Computed values

1. ZnGa2Te2S2 (space group C2): r2SCAN+rVV10 elastic constant (C46) 0.0 GPa